| Crystal | Case | Functional | Remark | Result |
|---|---|---|---|---|
| pristine Ru(0001) compared to a-SiO2 with a surface OH density of 4.1 per nm² | initial uptake of dicobalt hexacarbonyl tert-butylacetylene with no inhibitor, 10 Pa precursor partial pressure | transition-state theory on r2SCAN+rVV10 (no better than guessing on published processes) | this method missed its lab check on sticking probabilities; first steps on ideal surfaces, not a film's selectivity; one patch of a glass that a learned potential made; the slab has a lower form; this approach missed its lab check on selectivity; uptake on Ru(0001) may be too high; uptake on SiO2 may be too low | decadic logarithm of the uptake rate ratio r(Ru(0001))/r(SiO2) at 350 °C 11.4 |
| gas-phase reaction AlMe2(NMe2) → AlMe2 + NMe2 | - | a collision-limit estimate on r2SCAN-D4//PBE0-D3(BJ) | not checked against measurements | maximum possible log10 k∞ at 200 °C, k∞ in s⁻¹ -21.1; maximum possible log10 k∞ at 300 °C, k∞ in s⁻¹ -14.0; maximum possible log10 k∞ at 400 °C, k∞ in s⁻¹ -9.1 |
| MoO2Cl2 adsorbed on Si(110), with one H on each top Si atom | coverage 0.80 per nm², reacted: MoO2HCl2 (with H from the surface, on Si) | r2SCAN+rVV10 | not checked against measurements; other products may be lower | ΔE_ads, reactive, from the gas phase (exothermic < 0) -0.59 eV |
| Ti(CH3NCH2)(N(CH3)2)Cl2 adsorbed on Si-terminated C54-TiSi2(111) | - | RPBE//rev-vdW-DF2 | the same calculation in rev-vdW-DF2 missed its lab check | formation energy relative to Ti(s), CH4(g), NH3(g), HCl(g) and H2(g) 2.21 eV |
| solid Al2(C5H12N2)(Me)4 | P2/c molecular crystal with 2 formula units in the primitive unit cell | PBE0-D4//rev-vdW-DF2 | the same calculation in rev-vdW-DF2 missed its lab check on differences between like compounds | energy of sublimation in the static-lattice approximation 95.0 kJ mol⁻¹; solid-to-gas enthalpy change at 298 K 90.0 kJ mol⁻¹; D4 London dispersion contribution to the sublimation energy (no vibrations) 92.1 kJ mol⁻¹ |
| CpH adsorbed on Ni-terminated δ-Ni2Si(100) (axes b < a < c) | - | detailed balance with unit sticking on rev-vdW-DF2 | this method missed its lab check on binding energies | log10 of the desorption rate constant in s⁻¹ at 200 °C -4.3; log10 of the desorption rate constant in s⁻¹ at 300 °C -0.4; log10 of the desorption rate constant in s⁻¹ at 400 °C 2.2 |
| clean Ir(111) surface | C atom (bonded to H and C, and to 2 Ir of the surface; one of 2 alike) of intact adsorbed C2H2, θ = 0.98 nm⁻² | r2SCAN ΔSCF on r2SCAN+rVV10 geometries | not checked against measurements | C 1s binding energy shift vs. C bound to H and C in gaseous C2H2, after adding the work function of the adsorbate-free surface -2.12 eV; initial-state part of the C 1s shift (relative to C bonded to H and C in gaseous C2H2, after adding the adsorbate-free surface's work function) 2.17 eV; final-state (screening) part of the C 1s shift (relative to C bonded to H and C in gaseous C2H2, after adding the adsorbate-free surface's work function) -4.29 eV |
| O vacancy with added H near the amorphous SiO2/amorphous InGaZnO4 interface (model 2) | z = 3.2 Å into amorphous InGaZnO4, with z = 0 at interface 1 | HSE06 | one site in one model; a nearby site is lower; a lower state of another sort isn't counted; a lower structure may be missing; the passivant doesn't stay bonded at the defect; includes a wider rearrangement of the stack; an unsure charge correction; not checked against measurements | binding energy with respect to atomic H (positive = exothermic binding) at E_F = E_V of amorphous InGaZnO4 6.94 eV; binding energy E_b referenced to an isolated H atom, positive for a bound state, for the Fermi level at the middle of the amorphous InGaZnO4 band gap 5.63 eV |